r2SCAN on r2SCAN+rVV10 geometries run on clean (0001) surface of cobalt, Cl atom (in ClGa; bonded to Ga) of reacted GaCl3 (split into ClGa (on Co) and 2 × Cl (on Co)), adsorbed at a surface density of 1.19 × 10¹⁴ per cm² (remark: other products may be lower) finished: net Bader charge of the chlorine atom in the ground state = -0.54 e
r2SCAN+rVV10 run on shorted FeCAP made of (001)-oriented Pca21 Hf0.5Zr0.5O2 and (111)-oriented, tantalum-terminated TaN electrodes, 8 cation planes thick, ordered alloy, rock-salt TaN strained to fit the film, abrupt single-domain model, polarization counted from cubic fluorite, with 1/2 H added for each outermost cation at its top interface, polarized away from the top interface, at the interface that the polarization points away from (remark: not checked against measurements) finished: surface density of contacts between the film's Hf and the electrode's Ta = 12.6 per nm², minimum Hf(film)–Ta(electrode) interatomic distance d_min = 3.03 Å, average Hf(film)–Ta(electrode) contact distance = 3.45 Å, surface density of contacts between the film's Zr and the electrode's Ta = 13.9 per nm², minimum Zr(film)–Ta(electrode) interatomic distance d_min = 3.05 Å, average Zr(film)–Ta(electrode) contact distance = 3.58 Å
ωB97M-V/C-PCM//B3LYP-D4 run on Ge–Ge bond scission by aqueous OH⁻ in Ge(SiH3)2(OH)-GeH3 (SiGe cluster model), 3 extra explicit H2O, [etchant] = 1 M, associative pathway (remark: this method missed its lab check; ωB97M-V's barriers for Ge and SiGe are far above those from measured etch rates) finished: activation free energy at 25 °C (largest rise from the reactants or any earlier minimum) = 72.9 kJ mol⁻¹, log10 k (Eyring, per bond, k in s⁻¹, 25 °C, 1 M etchant) = 0.0
DFT (r2SCAN) run on copper (Cu) in Fm-3m, no. 225, ordered alloy with Zn substituting for 1 of 16 Cu atoms, neutral Im-3m Cu15Zn cell, [110] uniaxial tensile loading, all other stresses relaxed to zero finished: elastic strain energy per atom under a tensile strain of 1% = 0.5 meV atom⁻¹, elastic strain energy per atom under a tensile strain of 2.5% = 2.9 meV atom⁻¹, elastic strain energy per atom under a tensile strain of 5% = 9.9 meV atom⁻¹, elastic strain energy per atom under a tensile strain of 6.2% = 14.2 meV atom⁻¹, elastic strain energy per atom under a tensile strain of 7.5% = 18.6 meV atom⁻¹, elastic strain energy per atom under a tensile strain of 8.1% = 20.8 meV atom⁻¹
DD-r2SCAN run on anatase TiO2 in I41/amd, Co on Ti's site, net spin 3 μB at charge +2 and 2 μB at charge +1, in a metastable form at charge +2 (remark: the same atoms are lower as another defect; the host also self-traps holes; from an extrapolated curve; such barriers missed their lab check, and real ones can be far lower) finished: classical barrier to hole trapping by the defect in charge state +1, from configuration-coordinate curves = 0.01 eV, hole capture barrier from Marcus theory (initial charge state +1) = 0.01 eV
DFT (r2SCAN) run on theta-alumina in C2/m, no. 12, H interstitial, charge -1, Cs symmetry, local vibrational mode: the 2nd highest of 3 finished: proportion of the vibrational mode's kinetic energy localised on the hydrogen of the defect = 0.97
PBEsol on HSE06 geometries run on antiferrodistortive strontium titanate, Al–vacancy defect pair (Al_Ti–V_O), charge +2, spin 1/2, on the O site with 4 Sr and 2 Ti at a mean 2.49 Å, about C1 symmetry, nucleus: O with 1 Al at 1.85 Å, 1 Ti at 2.28 Å and 4 Sr at 2.70 to 2.93 Å, with the most spin, mean of 2 alike (remark: some of the distortion may be the host's own) finished: ¹⁷O A_iso = -28.6 MHz, ¹⁷O anisotropic hfi parameter (A∥ − a)/2 = -60.6 MHz, ¹⁷O quadrupole coupling constant = -5.58 MHz, Voronoi atomic spin population ρ = 0.399 electrons
r2SCAN ΔSCF on r2SCAN+rVV10 geometries run on bare, unpassivated (-111) surface of the monoclinic polymorph of ZrO2, N atom (bonded to 2 C and Si) of intact adsorbed SiH(NMe2)3, adsorbed at a surface density of 0.75 × 10¹⁴ per cm² (remark: not checked against measurements) finished: EB(N 1s) − EB(N 1s, N bonded to 2 C and Si in gas-phase SiH(NMe2)3) = -0.71 eV, N 1s core-electron binding-energy shift excluding final-state relaxation, relative to N coordinated by 2 C and Si in gas-phase SiH(NMe₂)₃ = 0.26 eV, final-state contribution to the N 1s core-level shift vs. N bonded to 2 C and Si in gas-phase SiH(NMe2)3 = -0.97 eV
G0W0@ωB97X-D3(BJ)//ωB97X-D3(BJ) run on gaseous Mo(PMe3), name: (trimethylphosphine)molybdenum (remark: not checked against measurements; a ground state's spin is unsure) finished: ionisation energy of occupied level 13, counted from the highest, degenerate levels grouped = 23.0 eV, ionisation energy of occupied level 14, counted from the highest, degenerate levels grouped = 24.8 eV
rev-vdW-DF2 run on (111) face of bare rhodium, ordered monolayer of the sulfonic acid C4H10O3S (R-SO3H → RSO3* + ½ H2, R = butyl), packing density 4.02 molecules/nm², 1 per supercell (remark: this kind of calculation missed its lab check; such changes were mostly too negative) finished: coating-induced work function change = -2.70 eV
r2SCAN with a full core hole run on indium gallium oxide (amorphous, 1 In per 5 Ga), O atom (neighbours Ga at 1.84 Å (which has 4 O), Ga at 1.87 Å (5 O), In at 2.39 Å (6 O)), sample 2, generated by quenching, no defect introduced, smeared by 1 eV, energy axis anchored to the peak position measured for ZnO (remark: not checked against measurements; a learned potential made the glass) finished: O K-edge σ_abs at peak 1 of 2 = 1.13 Mb, O K-edge absorption cross section at the 2nd of 2 peaks = 1.05 Mb
HSE06 on r2SCAN+rVV10 geometries run on polar orthorhombic (Pca21) HfO2 with Al on 6.25% of the cation sites and W on 3.12% of the cation sites, stress-free, one quasi-random Hf29Al2WO64 cell (remark: not checked against measurements) finished: computed energy gap (counting any defect levels) = 4.0 eV
ωB97X-D3(BJ) run on gas-phase protolysis Ti(N(CH3)2)2Cl2 + CH3OH → Ti(N(CH3)2)2(CH3O)Cl + HCl finished: entropy of activation at 298 K with respect to the free reactants (singlet channel, 1 bar standard state) = -167.8 J/(mol K), ZPE(TS) − ΣZPE(isolated reactants) for the singlet path = -9.8 kJ mol⁻¹
hybrid DFT (HSE06) run on beta-Ga2O3 in C2/m, Na on Ga's site, on the Ga site with 6 O neighbours at a mean 2.00 Å, net spin 0 μB at charge 0 and 1 μB at charge -1 (remark: a lower electronic state was found; one vibration describes it poorly; the host also self-traps holes; such barriers missed their lab check, and real ones can be far lower) finished: classical barrier to hole trapping by the defect in charge state -1, from configuration-coordinate curves = 0.61 eV
r2SCAN + harmonic transition-state theory run on •Ge≡Ge3 defect near the GeO2/Ge(001) interface, 0.9 Å into the Ge from interface 1, total charge 0, reaction: Ge-H + HCl → Ge-Cl + H2 (remark: one path at one site in one model; only H's modes are counted; no tunnelling; not checked against measurements) finished: forward kinetic isotope effect, kH/kD, at 125 °C = 2.2, forward kinetic isotope effect, kH/kD, at 400 °C = 1.8, H/D KIE for the reverse step at 125 °C = 2.7, H/D KIE for the reverse step at 400 °C = 2.2
HSE06 on r2SCAN+rVV10 geometries run on polar orthorhombic (Pca21) ZrO2 with Y on 9.38% of the cation sites and V on 9.38% of the cation sites, stress-free, one quasi-random Zr26Y3V3O64 cell, uniform polarization reversal with oxygen crossing the cation planes, through Pbcm (remark: not checked against measurements; the polar phase is strongly distorted) finished: switching barrier Eb = 140.5 meV per formula unit
BEEF-vdW on rev-vdW-DF2 geometries run on bare GaN(10-10), ordered monolayer of the carboxylic acid C5H10O2 (R-COOH → RCOO* + H*, R = butyl, H* on a surface anion), 2.43 molecules per nm², 2 per cell (remark: not checked against measurements) finished: monolayer formation energy per molecule from the uncoated substrate and the vapor (negative values favorable) = -3.41 eV
HSE06 on r2SCAN geometries run on amorphous In-Ga-Zn oxide (In:Ga:Zn = 3:1:1), O atom (bonded to 4 In; 2.65 Å from the defect) at an O vacancy (charge 0; the missing O was bonded to 2 In and 2 Zn; nearest metals Zn at 1.5 Å, In at 1.9 Å, In at 2.3 Å, Zn at 2.3 Å and Zn at 3.5 Å) (remark: such values missed their lab check; a learned potential made the glass; it may ionize in a larger cell) finished: ¹⁷O NMR quadrupolar coupling parameter C_Q = 3.70 MHz
RPBE-D3(0) on r2SCAN+rVV10 geometries run on isolated H atom on unsupported monolayer WSe2 (1H phase) with one upper-surface Se vacancy, activated complex for permeation (remark: the highest hop lies on one face, not in the crossing) finished: magnetic moment from the integrated net spin density = 1 Bohr magnetons
harmonic transition-state theory on RPBE//rev-vdW-DF2 run on SiH3Cl* → SiH2Cl* + H* on the Si-terminated NiSi2(111) surface with 7.8 CO/nm² preadsorbed, 1.15 nm² of surface per periodic cell (remark: the layer has a lower arrangement that the search missed; the surface itself rearranges; counts from the reactant's rearranged layer; the layer is metastable) finished: log10 of the reactive uptake coefficient at 300 °C, excluding site blocking by the layer = -17.1
DFT (r2SCAN) run on indium zinc oxide (amorphous, 1 In per 5 Zn), O atom (bonded to 1 In and 3 Zn; 3.39 Å from the defect) at interstitial H (charge -1; as H on metal; nearest metals Zn at 1.6 Å, Zn at 1.7 Å, Zn at 2.4 Å, Zn at 2.5 Å and In at 3.1 Å) (remark: not checked against measurements; a learned potential made the glass; usually not the lowest form at this charge; without the cell's charged background, about 0.2 eV higher per unit of positive charge; with the core hole its sign may differ) finished: initial-state O 1s core-level binding energy shift relative to the O average in the defect-free film = 0.28 eV, initial-state oxygen 1s core-electron binding energy minus that of the same atom without the defect = -0.08 eV
hybrid DFT (HSE06) run on Al-doped polar orthorhombic Hf0.25Zr0.75O2 (Pca2₁) with Al on 6.25% of cation sites and charge-compensating vacancies on 1.56% of O sites, at zero stress, single quasirandom Zr23Hf7Al2O63 supercell without domain walls, tensor axes: 1 long axis, 3 along P (P = 0 in fluorite) (remark: not checked against measurements; functionals disagree widely) finished: piezoelectric strain constant d33 = -1.0 pm/V, effective thin-film piezoelectric constant d33,f, clamped in plane, along c = -2.78 pm/V
rev-vdW-DF2 run on amorphous InGaZnO4 with 6.9 OH per nm², band of the Al-Cl stretch of Cl bonded to Al (one mode per cell) at the reacting site before the step O-H* + O-AlCl2* → (O)2AlCl* + HCl (earlier: AlCl3 monomer binds at O-H and loses Cl as HCl), 1.2 nm² cell (remark: such values missed their lab check in r2SCAN+rVV10; one small patch, and a learned potential made the glass; other bonds also changed, which the equation doesn't show) finished: band position (harmonic approximation) = 519 cm⁻¹
PBEsol ΔSCF on r2SCAN+rVV10 geometries run on a-Ta2O5 (4.7 OH/nm²), O atom (in C9H21O3Ti; bonded to C and Ti; accepting an H bond from O; one of 3 alike) of the adsorbed product of the step O-H* + Ti(OiPr)4 → O-Ti(OiPr)3* + iPrOH, adsorbed at a surface density of 0.79 × 10¹⁴ per cm² (remark: its lab check passed, but had no case like this; one small patch, and a learned potential made the glass; the surface is metastable, as it has a lower form; the product may have lower forms) finished: O 1s core-level binding energy (CLBE, from the surface's pre-adsorption vacuum level, aligned to one measured peak) = 535.87 eV, O 1s relative binding energy (substrate line set to zero) = 0.53 eV